{"compound": "Nd2 Zn17", "space_group": "R3̄m", "method": "DFT-r2SCAN", "5d orbital population per Nd atom (occupied states)": 3.3, "neodymium 5d band centre (filled states only, Fermi level at zero) [eV]": -2.07, "3d orbital population per Zn atom (occupied states)": 10, "zinc 3d band centre (filled states only, Fermi level at zero) [eV]": -7.70}
{"compound": "Al2 Cu1 Hf2 Pd3", "space_group": "P3m1", "method": "DFT-r2SCAN", "3p orbital population per Al atom (occupied states)": 2.5, "aluminum 3p band centre (filled states only, Fermi level at zero) [eV]": -3.10}
{"compound": "Mn1 Pd2 Zn1", "space_group": "Pmmm", "method": "DFT-r2SCAN", "3d orbital population per Mn atom (occupied states)": 5.4, "manganese 3d band centre (filled states only, Fermi level at zero) [eV]": -3.57, "4d orbital population per Pd atom (occupied states)": 9.5, "palladium 4d band centre (filled states only, Fermi level at zero) [eV]": -3.58, "3d orbital population per Zn atom (occupied states)": 10, "zinc 3d band centre (filled states only, Fermi level at zero) [eV]": -7.64}
{"compound": "Ce1 La1 Rb2 Te4", "space_group": "P2/m", "method": "r²SCAN+rVV10", "4f orbital population per Ce atom (occupied states)": 1.2, "cerium 4f band centre (filled states only, valence band top at zero) [eV]": -0.15, "5s orbital population per Te atom (occupied states)": 1.7, "tellurium 5s band centre (filled states only, valence band top at zero) [eV]": -10.31, "5p orbital population per Te atom (occupied states)": 4.8, "tellurium 5p band centre (filled states only, valence band top at zero) [eV]": -1.96}